- 1T-Nb2CS2 [#164]: HSEsol density of states within about 0.2 eV of the Fermi level 0.235 states/eV per atom